Task: estimate the MACE-MPA-0 (machine-learned potential) result for Ga5NPAs3 (Imm2).
Answer: volume 20.3 Å³ per atom

Task: estimate the GGA-PBEsol result for Al$_{4}$As$_{4}$Ga$_{3}$Sb$_{3}$ (R3m).
Answer: mean electron effective mass 0.08 electron masses